TPSSh predicts that AlHg2LiSe4 (I-4, tetragonal) has a calculated min. direct gap of 1.686 eV.